With r²SCAN+rVV10, we obtain for an N atom (bonded to 2 C, and to Ti of the surface) of intact adsorbed pyridine on fluorinated anatase TiO2(101), with 5.2 terminal F and 5.2 bridging F per nm² (coverage 0.86 per nm²) a N–C bond length of 1.34 angstrom, a bond length between adsorbate N and surface Ti of 2.28 angstrom and a vertical distance above the highest heavy atom of the adsorbate-free surface of 0.6 angstrom.